Simulation summary

| formula | theory | remark | migration barrier of the pair of substitutional Si and a vacancy on Ru sites (along [1-100]) [eV] | migration barrier of the pair of substitutional Si and a vacancy on Ru sites (along [11-2-6]) [eV] |
|---|---|---|---|---|
| Si diffusion along the (11-21)[1-100] symmetric tilt grain boundary in hcp Ru | r²SCAN | this method missed its lab check | 1.39 | 1.46 |